Calculated properties

optB86b-vdW gives a bilayer of HfSSe (Se-Hf-S from the bottom) on ZrS2 in AbC AcB stacking (sites lettered from the bottom, anions in capitals, strained to a common lattice) (remark: not checked against measurements; sensitive to the choice of valence shells) an interlayer spacing between the facing atomic planes of 3.050 Å.
rev-vdW-DF2 gives a parallel bilayer of CdI2-type ZnCl2 on HfS2 in AbC AbC stacking (sites lettered from the bottom, anions in capitals, strained to a common lattice) (remark: not checked against measurements) an interlayer spacing between the facing atomic planes of 3.014 Å, an electrostatic potential step (vacuum above minus below) of 77.3 mV, an interlayer shear mode of rigid layers of 17.5 cm-1 and an interlayer breathing mode of rigid layers of 34.8 cm-1.
r²SCAN+rVV10 gives a bilayer of GaSe-type Ga2SSe (S-Ga-Ga-Se from the bottom) on HfS2 in AbC AbbA stacking (sites lettered from the bottom, anions in capitals, strained to a common lattice) (remark: not checked against measurements) an interlayer spacing between the facing atomic planes of 3.075 Å, an electrostatic potential step (vacuum above minus below) of 225.9 mV, an interlayer shear mode of rigid layers of 15.9 cm-1, an interlayer breathing mode of rigid layers of 29.0 cm-1 and an electron transfer from the lower layer to the upper of -0.19 ×10¹² cm⁻².
r²SCAN+rVV10 predicts that an antiparallel bilayer of GaSe-type AlSe in AbbA CbbC stacking (stacking listed bottom to top, anions in uppercase) has an interlayer spacing between the facing atomic planes of 3.375 Å, an interlayer shear mode of rigid layers of 13.9 cm-1 and an interlayer breathing mode of rigid layers of 27.5 cm-1.
DFT (LDA) gives a bilayer of GaSe-type GaInS2 (S-In-Ga-S from the bottom) on PtSe2 in AbC AbbA stacking (registry given bottom first, anions in caps, strained to a shared lattice constant a) (remark: not checked against measurements) an interlayer spacing between the facing atomic planes of 2.708 Å, an electrostatic potential step (vacuum above minus below) of 481.0 mV, an interlayer shear mode of rigid layers of 19.9 cm-1 and an interlayer breathing mode of rigid layers of 25.0 cm-1.
r²SCAN+rVV10 gives an antiparallel bilayer of GaSe-type AlSe on SnS2 in AbC AccA stacking (sites lettered from the bottom, anions in capitals, strained to a common lattice) (remark: not checked against measurements) an interlayer spacing between the facing atomic planes of 3.209 Å, an electrostatic potential step (vacuum above minus below) of 103.3 mV, an interlayer shear mode of rigid layers of 16.6 cm-1, an interlayer breathing mode of rigid layers of 30.6 cm-1 and an electron transfer from the lower layer to the upper of -3.32 ×10¹² cm⁻².
r²SCAN+rVV10 predicts that a bilayer of ZrSSe (S-Zr-Se from the bottom) on ZrSe2 in AbC AbC stacking (sites lettered from the bottom, anions in capitals, strained to a common lattice) (remark: not checked against measurements) has an interlayer spacing between the facing atomic planes of 3.047 Å, an electrostatic potential step (vacuum above minus below) of -59.1 mV, an interlayer shear mode of rigid layers of 17.2 cm-1, an interlayer breathing mode of rigid layers of 33.7 cm-1 and an electron transfer from the lower layer to the upper of -0.19 ×10¹² cm⁻².
optB86b-vdW predicts that an antiparallel bilayer of CdI2-type CaBr2 in AbC AcB stacking (sites lettered from the bottom, anions in capitals) (remark: not checked against measurements; sensitive to the choice of valence shells) has an interlayer spacing between the facing atomic planes of 3.140 Å.
optB86b-vdW predicts that a bilayer of GaSe-type GaInS2 (S-Ga-In-S from the bottom) on SnS2 in AbC AbbA stacking (registry given bottom first, anions in caps, strained to a shared lattice constant a) (remark: not checked against measurements) has an interlayer spacing between the facing atomic planes of 2.975 Å, an electrostatic potential step (vacuum above minus below) of -315.1 mV, an interlayer shear mode of rigid layers of 18.6 cm-1 and an interlayer breathing mode of rigid layers of 29.6 cm-1.
optB86b-vdW gives a bilayer of GaSe-type In2SeTe (Se-In-In-Te from the bottom) in AbbA BaaB stacking (stacking listed bottom to top, anions in uppercase) (remark: not checked against measurements; sensitive to the choice of valence shells) an interlayer spacing between the facing atomic planes of 3.179 Å.
optB86b-vdW gives a vdW bilayer of GaS with zero twist angle and AbbA BccB stacking (biaxial strain ε = +4%, site order: bottom to top, uppercase = anion) (remark: not checked against measurements) an interlayer spacing between the facing atomic planes of 3.065 Å, an electrostatic potential step (vacuum above minus below) of -0.3 mV, an interlayer shear mode of rigid layers of 17.6 cm-1, an interlayer breathing mode of rigid layers of 30.8 cm-1 and a mean electrostatic potential at the upper layer's atoms minus the lower's of -1.0 mV.
DFT (LDA) predicts that an AP-stacked CdI₂-type ZnI₂ bilayer in the AbC AcB registry (stacking listed bottom to top, anions in uppercase) (remark: not checked against measurements) has an interlayer spacing between the facing atomic planes of 3.368 Å, an electrostatic potential step (vacuum above minus below) of 7.8 mV, an interlayer shear mode of rigid layers of 13.4 cm-1, an interlayer breathing mode of rigid layers of 25.2 cm-1 and a mean electrostatic potential at the upper layer's atoms minus the lower's of 9.3 mV.